Crystal	Space group	System	Theory	Result	measured
BN	-	Si substituting for B in a sheet, 25% Si	revPBE+D3(BJ)	calculated widest DOS gap near the Fermi level EF 1.028 eV; calculated energy gap between occupied and unoccupied states 1.028 eV	-
CuSe2	Pnnm	S substituting for Se, 12.5% S	GGA-PBE	N(E) within ~0.4 eV of EF 0.490 states/eV per atom	-
ZrHfSiGeO8	Pm	-	r²SCAN+D3(BJ)	volume per atom 11.0 Å³/atom	-
GeSi5	P2/m	B-on-Si substitution (site 5 of 5), 5% B	GGA-PBEsol	lattice constant a 5.391 Å; b-axis lattice constant 3.810 Å; length of lattice vector c 11.48 Å; mean dopant-site bond length (CN = 4) 2.056 Å; change in average atomic volume -3.946 %	-
HfTa2ZrN2	P4mm	-	GGA-PBEsol	N(E) within ~0.4 eV of EF 0.551 states/eV per atom	-
zinc-blende AlP	-	-	GW (G₀W₀@PBE)	calculated electronic band gap 2.29 eV	band gap = 2.5 eV (0 K)
PdAu2	I4/mmm	(001) surface, 18.1 Å film	GGA-PBE	average distance from each atom to its closest neighbor 2.833 Å; film thickness (nucleus to nucleus) 15.70 Å; minimum distance between any two atoms 2.827 Å	-
Ga3AsSb2	P3m1	neutral vacancy on the As sublattice, 24-atom cell, from the pure elements	PET-OMAD-S (machine-learned potential)	formation energy E_f 2.49 eV	-